Compound	System	Method	Remark	Surface-normal component of the infrared intensity per cell [km/mol]
β-Si3N4(0001) with 6.0 NH2 and 6.0 NH per nm²	band of the wag of NH2 bonded to two Si (one mode per cell) at the reacting site before the step N-MoF5* + NH3 → N-MoF4(NH2)* + HF (earlier: MoF6 binds at N-H and loses F as HF; one surface proton had also moved), 1.5 nm² cell	DFT-PBEsol	not checked against measurements	12